Calculated properties

formula  space group  theory  result
CdMg$_2$O$_3$  P$\bar{3}$m1  DD-r2SCANH  calculated band gap 4.65 eV
Mg$_3$ZnO$_4$  P$\bar{6}$m2  LDA  volume 10.7 Å³/atom
Pb$_2$HgSeTe$_2$  P1  PBEsol  lowest optical phonon at the zone centre (negative if imaginary) 28.54 cm⁻¹
SrLa2ZrO6  R3  r2SCAN  elastic constant C13 66.64 GPa; elastic constant C33 118.4 GPa; elastic constant C44 46.83 GPa; Poisson's ratio (Hill average) 0.309; longitudinal speed of sound in a polycrystal 5.520 km/s; transverse speed of sound in a polycrystal 2.904 km/s